{"compound": "Al4NAs2Sb", "space_group": "I-4", "system": "constrained to the Ga4NAs2Sb lattice", "method": "DFT-PBEsol", "remark": "without LO-TO splitting", "highest zone-center phonon frequency [cm⁻¹]": 542}